Computed values

Na₃Ba₃PBi₂ [P31m], neutral sodium antisite on the barium site, 27-atom supercell, referenced to the pure elements by DFT-PBEsol -> defect formation energy 1.75 eV